[HSE06] KS8 [I-4m2]: volume = 31.1 Å³/atom
[HSEsol] CaNiRuGe2 [I-4m2]: volume = 16.6 Å³/atom
[LDA] TaAl [Cmcm]: volume = 16.0 Å³/atom
[EAM (force field)] Mo2Co5NiAl4 [I4/mmm] (remark: doubtful: it relaxed to a cell whose proportions differ from the given one's by over 8%): volume = 13.8 Å³/atom
[MACE-MPA-0 (machine-learned potential)] Ru2C [Pnnm] (remark: doubtful: it relaxed to a cell whose proportions differ from the given one's by over 8%): volume = 11.5 Å³/atom
[r2SCAN] ordered ZnSn0.5Si0.5As2 [I-42m], -0.8% biaxial strain in the (001) plane: volume = 23.0 Å³/atom
[r2SCAN] Sc2SiGeO7 [Cm]: volume = 12.0 Å³/atom
[HSE06] Pt7Ni [Fm-3m]: volume = 14.8 Å³/atom